DFT results

The etch step *TaBr3 + *Br → TaBr4(g) (the Ta is an adatom, and takes Br from the terrace) on Ta(110) bearing 3.3 terrace Br per nm² (lateral cell area of 1.23 nm²) was studied in r2SCAN+rVV10 (remark: a structure isn't fully relaxed; its electronic state is in doubt; the saddle may be that of another motion), where its interatomic Ta-Br distance in the activated complex (bond made by the reaction) equals 3.93 Å, its Ta–Br separation at the saddle point (shortest of 4 bonds broken in the reaction) equals 2.60 Å, its length of the longest of 4 scissile Ta-Br bonds in the transition-state geometry equals 4.21 Å and its lower bound on the magnitude of the transition-state imaginary frequency equals 44 cm^-1.
Zn on C's site in TaC (space group Fm-3m) (rich limits set by the pure elements or spontaneous vacancies, ignoring other compounds) was studied in optB86b-vdW on r2SCAN geometries (remark: not checked against measurements), where its dissolution energy of Zn from bulk Zn (Ta-rich) equals 3.49 eV and its dissolution energy of Zn from bulk Zn (C-rich) equals 4.09 eV.
Sn₂Y (space group Cmcm, orthorhombic) (DFT-r2SCAN optimised structure, c0 < a0 < b0) was studied in PBEsol + Boltzmann transport with a constant mean free path (remark: not checked against measurements), where its three-axis-averaged transverse orbital Δρ/ρ(0) at Bℓ = 100 T nm (ℓ the mean free path) equals 2.0 %, its three-axis-averaged transverse orbital Δρ/ρ(0) at Bℓ = 1000 T nm (ℓ the mean free path) equals 46 %, its orbital LMR at B × MFP = 100 T nm (mean of three axes) equals 1.1 % and its orbital LMR at B × MFP = 1000 T nm (mean of three axes) equals 22 %.
An O atom (bonded to 3 In and 1 Zn; 3.28 Å from the defect) at an O vacancy holding one H (charge +1; as H on metal; the missing O was bonded to 3 In; nearest metals In at 2.0 Å, In at 2.1 Å, In at 2.2 Å, In at 3.2 Å and Ga at 3.6 Å) in amorphous In-Ga-Zn oxide (In:Ga:Zn = 3:1:1) was studied in HSE06 on r2SCAN geometries (remark: such values missed their lab check; a learned potential made the glass), where its C_Q(¹⁷O) equals 3.69 MHz.
Within ωB97M-V/C-PCM//B3LYP-D4, the reaction of the silicon oxynitride model cluster Si(NH₂)(OH)₂-OSiH₃ with aqueous OH⁻ to break the Si–O bond (3 additional explicit H₂O, etchant at 1 mol L⁻¹, associative reaction path) (remark: this method missed its lab check) is found to have a ΔG of the reactant complex vs. separated reactants (25 °C) of -6.1 kJ mol⁻¹, a ΔG‡(TS1) vs. separated reactants (Si–O formation + H transfer, 25 °C) of 37.3 kJ mol⁻¹, a G(adduct intermediate) − G(separated reactants) at 25 °C of 8.5 kJ mol⁻¹, a Gibbs free energy of TS2 (Si–O bond cleavage) relative to the separated reactants at 25 °C of 27.6 kJ mol⁻¹ and a product-complex free energy at 25 °C, referenced to the free reactants of -16.0 kJ mol⁻¹.
The reaction BH3(g) → BH2* + H* (dissociative adsorption) at neighbouring atoms of two dimers in one row (bare Si and bare Si) on clean Si(001)-(2×1) (2.36 nm² slab cell) was studied in r2SCAN+rVV10 (remark: this method missed its lab check on barriers; a higher saddle may lie on the way; the path was followed in a higher electronic state; the saddle covers only a later part of the step), where its forward reaction barrier from the adsorbed state equals 0.80 eV, its apparent barrier referenced to separated reactants equals -1.39 eV and its activation energy for the back reaction equals 0.67 eV.
cubic AsBaPt (structure optimized with r2SCAN) was studied in LAK + Boltzmann transport with a constant relaxation time (remark: the same calculation in r2SCAN missed its lab check on Hall coefficients for a constant mean free path; without dispersion, so weakly bound layers or chains may lie too far apart; the mean Hall coefficient's sign depends on the scattering that is assumed), where its ordinary Hall coefficient for ωcτ ≪ 1 at 295 K (RH < 0 for electrons) equals -3.61 ×10⁻¹⁰ m³/C.
Within ωB97M-V//r2SCAN+rVV10, pyridine adsorbed on bare Cu2O(111) (adsorbed without dissociation, 0.81/nm²) is found to have an adsorption energy, negative when adsorption is favourable of -1.92 eV.
Within CCSD(T)//ωB97X-D3(BJ), the gas-phase dissociative ionization e⁻ + RuF(CO)2 → RuF(CO) + CO⁺ + 2 e⁻ (remark: not checked against measurements) is found to have a reaction threshold energy from thermochemistry at 0 K of 16.22 eV.
Within scalar-relativistic r2SCAN, an isolated pair of neutral Ca and Br atoms (lowest electronic state found) is found to have a HOMO level at 0.6 Å separation of -4.37 eV, a HOMO level at 0.7 Å separation of -4.50 eV, a HOMO level at 0.8 Å separation of -2.97 eV, a HOMO level at 0.9 Å separation of -1.89 eV, a HOMO level at 1 Å separation of -3.09 eV and a HOMO level at 1.1 Å separation of -2.51 eV.
a single Mo adatom on one layer of pseudomorphic Ru on Mo(110) was studied in r2SCAN+rVV10 (remark: the added element's arrangement is assumed), where its nearest Ru neighbor distance at the minimum-energy binding site equals 2.35 Å, its Δz from the clean surface's topmost atom, at the most stable binding site equals 1.29 Å, its Bader charge at the preferred adsorption site equals 0.46 e and its absolute Hirshfeld spin moment of the adatom at its most stable site equals 0.00 μB.
ZrO₂ with the monoclinic P21/c structure and dual cation substitution by Gd (3.12%) and Ta (3.12%) (unstressed, disorder represented by a single Zr₃₀GdTaO₆₄ quasirandom cell) was studied in r2SCAN+rVV10, where its effective coordination number (ECN) of O equals 3.4 and its d_mean(O), bond length equals 2.142 Å.
Within rev-vdW-DF2//r2SCAN+rVV10, 3-hexyne adsorbed on amorphous SiO2 with 2.1 OSiMe3 and 2.1 OH per nm² (coverage 0.69 per nm², intact) (remark: not checked against measurements; distant slab atoms move, so it may depend on the cell's size; one small patch, and a learned potential made the glass; the surface is metastable, as it has a lower form; at best metastable, as a reacted form is lower in r2SCAN+rVV10) is found to have an adsorption energy, negative when adsorption is favourable of -0.58 eV.
Within ωB97M-V/SMD//B3LYP-D4 with 12 explicit outer waters plus a DLPNO-CCSD(T) correction found without them, the aqueous complexation reaction [Co(H₂O)₆]³⁺ + H₂PO₄⁻ = [Co(H₂PO₄)(H₂O)₅]²⁺ + H₂O (ligand, in any protonation state: phosphate) (remark: the same calculation in ωB97M-V/SMD missed its lab check; the method's mean absolute error on like measurements is 2.3 log units; a structure keeps a stray imaginary mode) is found to have a log10 of the complex formation constant at 25 °C of 3.7.
An H atom (neighbours Ga at 1.77 Å (which has 3 O), In at 2.06 Å (5 O), In at 2.07 Å (5 O); nearest O at 2.44 and 2.69 Å; H at 2.27 Å) at an O vacancy holding two H (charge 0; as two H on metals; the missing O was bonded to 3 In and 1 Ga; nearest metals Ga at 1.7 Å, In at 2.1 Å, In at 2.3 Å, In at 2.6 Å and Zn at 3.4 Å) in InGaZnO₄ in the amorphous state was studied in HSE06 on r2SCAN geometries (remark: such values missed their lab check, which had only other elements; a learned potential made the glass; the sign means little, as η is near 1), where its C_Q (e²qQ/h) of ²H equals 0.037 MHz and its EFG asymmetry parameter η equals 0.93.
Rh7B3 (space group P63mc) (r2SCAN structure) was studied in hybrid DFT (HSE06), where its average Fermi velocity equals 2.36 ×10⁵ m/s.